Computed values

Compound, System, Method, Remark, Result
"β-Si₃N₄ (0001) surface with NH₂ and NH densities of 6.0 and 6.0 nm⁻², respectively", "reaction Co(CO)3(NO) → Co(CO)2(NO)* + CO (neutral ligand's displacement), 1.50 nm² supercell", transition-state theory on r2SCAN+rVV10, not checked against measurements; a higher saddle may lie on the way, log10 of the rate coefficient in s⁻¹ for crossing the barrier out of the adsorbed state at 300 °C 3.2; log10 of the rate coefficient in s⁻¹ for crossing the barrier out of the adsorbed state at 400 °C 4.6
clean In₀.₅Ga₀.₅As(110) surface, "etch step *InF + HF(g) → *InF-F + H (on 1 As) (HF splitting its H-F bond; once the site has reacted with 1 HF), cell area 1.46 nm²", HSE06-D3(BJ)//r2SCAN+rVV10, "its k-points omit Γ, so the gap may be too wide; the alloy is an ordered stand-in; the saddle covers only a later part of the step", calculated thin-slab band gap including surface states at the transition state 2.00 eV